Calculated properties

With transition-state theory on RPBE//r²SCAN+rVV10, we obtain for the reaction O-H* + O-Cu(dmap)* → (O)2Cu* + Hdmap (later ligand exchange; following O-H* + Cu(dmap)2 → O-Cu(dmap)* + Hdmap; the grafted Cu is bonded to one O of the surface; dmap = 1-dimethylamino-2-propoxo) on amorphous SiO2 with 4.1 OH per nm² (1.45 nm² cell) (remark: r2SCAN+rVV10 missed its lab check on barriers; may be largely strain; one patch of a glass that a learned potential made; the products lie above the transition state; this method's largest rise lies between other states) a log10[k(100 °C)/s⁻¹], starting from the first state of the path of 10.9, a log10[k(200 °C)/s⁻¹], starting from the first state of the path of 11.3, a log10[k(300 °C)/s⁻¹], starting from the first state of the path of 11.6 and a log10[k(400 °C)/s⁻¹], starting from the first state of the path of 11.8.